Computed values

| Formula | Symmetry | System | expt. | Theory | Remark | Electron effective mass [electron masses] |
|---|---|---|---|---|---|---|
| Sn3Si2GeO12 | P2 | - | - | GGA-PBE | - | 0.43 |
| Sr2TiSnO6 | P4/m | -2.25% biaxial strain in the (110) plane, other dimensions held | - | rev-vdW-DF2 | - | 0.46 |
| GeSi$_2$N$_4$ | Pm | - | - | GFN1-xTB (tight binding) | doubtful | 1.32 |
| ordered Cd$_{0.25}$Zn$_{0.75}$S$_{0.5}$Te$_{0.5}$ | Cmm2 | uniaxial [001] strain of +0.5% | - | GGA-PBE | - | 0.09 |
| zinc-blende GaN | - | (110) in-plane biaxial strain of +2% | unstrained GaN (zincblende, F-43m): electron mass = 0.15 m_e (band edge) | DFT-LDA | - | 0.15 |
| Ba$_2$SrTi$_3$O$_9$ | Cmmm | - | - | GGA-PBE | - | 0.58 |
| BaSrSnTiO$_6$ | Pmmm | - | - | LAK | doubtful | 3.28 |
| corundum-type In$_2$O$_3$ | R$\bar{3}$c | - | In2O3 (Ia-3): electron mass = 0.3 m_e (crystalline) | GGA-PBEsol | - | 0.15 |